Computed values

According to DFT-r2SCAN, BaScB2O6 (R-3) (+1% uniaxial strain along [1-100]) has a unit-cell parameter c of 16.78 angstrom, a calculated density of 3.786 g/cm^3, a mean nearest-neighbour distance of 1.593 angstrom, a minimum first-shell distance around Ba of 2.946 angstrom, a first-shell Ba bond distance (max.) of 3.392 angstrom and a mean strain normal to the load axis of -0.364 %.
According to RPA@r2SCAN, cubic perovskite TiPbO3 has an E_f of -2.47 eV/atom. As measured, TiPbO3 (macedonite, P4mm) has a formation enthalpy of -1198.7 kJ/mol, or -2.4847 eV/atom (298.15 K).
At the DFT-r2SCAN level, Ag2MgGeS2Se2 (Fmm2) shows an E_f of -0.59 eV/atom.
According to DFT-HSE06, trirutile VTa2O6 (+3% equibiaxial strain in (001), other strain components zero) (remark: not the ground state) has a largest on-site spin moment of 2.201 Bohr magnetons and a median photon energy of the optical transitions of 6.578 eV.
At the SCAN level, Pt3Si (Pm-3m, No. 221) shows a volume of 14.1 Å³ per atom.
According to DFT-r2SCAN, AlPtMnNb (F-43m, No. 216) has a DOS near E_F (about ±0.2 eV) of 1.009 states/eV per atom, an average Fermi velocity of 3.090 10⁵ m/s, a spin polarization ratio near the Fermi energy of -40.73 % and a largest on-site spin moment of 3.345 Bohr magnetons.
At the DFT-HSE06 level, RhMnCl6 (C2, No. 5) (uud spin arrangement) shows a calculated electronic band gap of 1.40 eV.
According to DFT-r2SCAN, Ca2TeF2 (P-3m1, No. 164) has a c33 of 119.0 GPa, a c44 of 36.23 GPa, a Hill-averaged Poisson ratio of 0.270, an aggregate compressional wave velocity V_P of 4.798 km/s, a speed of sound (shear waves, polycrystal) of 2.692 km/s and a θ_D^el of 324.0 K.
According to PET-MAD-S 1.6 (machine-learned potential), Au2SnBi (Pmma) has a volume of 24.4 Å³ per atom.
According to GAM, Sn2AlNi9 (I4/mmm, No. 139) (I4/mmm-type order, 56% pairs of dissimilar atoms) has a net magnetic moment μ of 0.06 μ_B/atom.
At the PBEsol+DMFT level, ZrCrSi4C6 (Pmm2) (-3% uniaxial strain along [001]) shows a largest persistent d-electron local moment in the paramagnet of 0.844 Bohr magnetons, a maximum equal-time d-shell moment of 2.052 Bohr magnetons and a quasiparticle mass enhancement of 1.790.
According to DFT-PBEsol, WMoLu2N6 (R3, No. 146) has a median photon energy of the optical transitions of 3.293 eV.